First-principles data

[SevenNet-0 (machine-learned potential)] Y4HfTiIr2Si4 (I-42m): cell volume per atom = 19.9 A^3/atom
[MACE-MPA-0 (machine-learned potential)] NiPdTl12 (I4/mmm): formation enthalpy = 0.04 eV/atom
[r²SCAN+SOC] tetragonal MgTaPt2(110) surface (P4/mmm), t_film = 8.1 Å: N(E) within ~0.2 eV of EF = 0.602 states/eV per atom
[r2SCAN] Pt5Cu2Ga (Pbam), (100) surface, 8.1 Å film: mean distance to the closest neighbouring atom = 2.549 Å, slab thickness d between the centres of the outermost atoms = 7.225 Å, minimum interatomic distance = 2.457 Å
[HISS+SOC] monoclinic Bi2Sb2Se3Te3 (P2/m), 2D sheet, 2-layer: computed E_gap = 0.28 eV
[WC] CoAgCu4 (P4mm), (110) surface, 7.3 Å film: magnetization M = 0.27 μB per atom
[r2SCAN] monoclinic ordered Ge0.2Si0.8O2 (Cm), substitutional F impurity at the O site (site 3 of 7), 1/20 substitution: substitutional energy = 3.16 eV
[r²SCAN+SOC] In2GaAs3 (Pm), C substituting for As (site 3 of 6), 1 in 12 (remark: doubtful: it includes the strain energy of another functional's geometry): substitutional energy = 3.19 eV
[SOGGA11] Zr2RuPt3Si4 (P-4m2), neutral Ru-on-Pt antisite (4-fold site), 30-atom cell, from the pure elements (remark: doubtful: it includes the strain energy of another functional's geometry): formation energy = 1.03 eV
[HSE06] hexagonal Sc2HfB6(10-10) surface (P6/mmm), t_film = 14.1 Å (remark: doubtful: it includes the strain energy of another functional's geometry): specific surface energy = 3.31 J/m2
[mBEEF] rhombohedral MgScS2(11-20) surface (R-3m), t_film = 7.2 Å (remark: doubtful: it includes the strain energy of another functional's geometry): specific surface energy = 0.99 J/m2
[OFR2] tetragonal Ti2Fe2CoIrIn2 (P-4m2): N(E) within ~0.4 eV of EF = 0.419 states/eV per atom
[N12] monoclinic Ti3Nb2C4(001) surface (C2/m), t_film = 13.1 Å: computed E_gap = 0.00 eV
[EAM (force field)] Ti3Cu2 (I4/mmm), (110) surface, 6.5 Å film: specific surface energy = 1.47 J/m2
[PBEsol] hexagonal Ti4AlAsN2 (P-6m2), neutral Al interstitial, 32 atoms/cell: N(E) within ~0.4 eV of EF = 0.493 states/eV per atom
[PBEsol+D3] rhombohedral Sr2AsI(11-20) surface (R-3m), t_film = 4.6 Å: valence band maximum below the vacuum level = 3.34 eV